Crystal  Symmetry  Case  Functional  Calculated band gap [eV]
Co-Pt-Ni compound Co3PtNi2  P2/m  uniaxial ε_[010] = +2.25%, ε_⊥ = 0  HSE06 hybrid DFT  0.00